Calculated properties

PET-OMAD-S (machine-learned potential) predicts that tetragonal intermetallic BaCaLa2Au (space group P4/mmm) has a volume of 40 Å³ per atom.

r2SCAN+SOC gives tetragonal Ag2 K1 Sb1 Se4 (space group I-42m) (remark: doubtful: it includes the strain energy of another functional's geometry) a formation energy of -0.5 eV per atom.

hybrid DFT (HSE06) gives Li2TlBiBr6 (space group R-3) a density of 4.383 g/cm³, a mean distance to the nearest neighbour of 2.813 Å, a lattice constant a of 7.022 Å, a lattice constant c of 24.14 Å and a mean distance from the Bi site to its 6 nearest neighbours of 2.864 Å.

DFT (PBEsol) gives orthorhombic sodium aluminum hydride (NaAlH4) (space group Cmcm) a static dielectric constant of 7.